Within DFT (PBEsol), Cd2 Mn1 O6 Si1 (Fm-3m) (remark: not the ground state) is found to have a ρ_calc of 6.916 g/cm³, an average nearest-neighbor distance of 1.946 Å, a unit cell dimension a of 7.293 Å and an average nearest-neighbor distance at the 6-coordinate Mn site of 1.870 Å.
Within DFT (PBEsol), Ge2 Sb3 Sc1 Se4 Te4 (Cm) is found to have a ρ_calc of 5.866 g/cm³, an average nearest-neighbor distance of 2.726 Å, a unit cell dimension a of 13.05 Å, a unit-cell edge length b of 5.745 Å, a unit-cell parameter c of 11.76 Å and a cell angle beta (conventional cell) of 117.5 degrees.
Cd3 Mg3 Sb4 (P-42m) was studied in DFT (PBEsol), where its ρ_calc equals 5.065 g/cm³, its average nearest-neighbor distance equals 2.869 Å, its unit cell dimension a equals 6.700 Å, its unit-cell parameter c equals 6.553 Å and its average nearest-neighbor distance at the 6-coordinate Sb site equals 2.880 Å.
Within PBE+D3(BJ), Sb2 Te3 (R-3m) is found to have a ρ_calc of 6.614 g/cm³, an average nearest-neighbor distance of 3.035 Å, a unit cell dimension a of 4.275 Å, a unit-cell parameter c of 29.81 Å and an average nearest-neighbor distance at the 6-coordinate Sb site of 3.079 Å. Experiment gives it a density of 6.488 g/cm³ and a = 4.264, c = 30.458 Å.
Cd1 Hf2 (I4/mmm) was studied in DFT (PBE), where its ρ_calc equals 11.83 g/cm³, its average nearest-neighbor distance equals 3.072 Å, its unit cell dimension a equals 3.096 Å, its unit-cell parameter c equals 13.75 Å and its average nearest-neighbor distance at the 8-coordinate Cd site equals 3.161 Å. In the lab, it shows a = 3.27, c = 11.88 Å (MoSi2 type).
Pt1 Si1 V6 (Pm-3) (-2.25% biaxial strain parallel to (001)) was studied in DFT (PBE), where its ρ_calc equals 8.378 g/cm³, its average nearest-neighbor distance equals 2.383 Å, its min. Si–1NN distance equals 2.595 Å, its maximum first-shell bond length around silicon equals 2.668 Å and its ε⊥ (normal to the (001) plane) equals 1.736 %.
Within DFT (r2SCAN), Cd3SeTe2 (C222) is found to have a ρ_calc of 6.303 g/cm³, an average nearest-neighbor distance of 2.787 Å, a unit cell dimension a of 4.527 Å, a unit-cell edge length b of 7.612 Å, a unit-cell parameter c of 10.27 Å and an average nearest-neighbor distance at the 4-coordinate Cd site of 2.812 Å.
Within DFT (r2SCAN), TaNb3P4 (C2/m) is found to have a ρ_calc of 7.426 g/cm³, an average nearest-neighbor distance of 2.472 Å, a unit cell dimension a of 11.86 Å, a unit-cell edge length b of 3.561 Å, a unit-cell parameter c of 6.251 Å and a cell angle beta (conventional cell) of 98.71 degrees.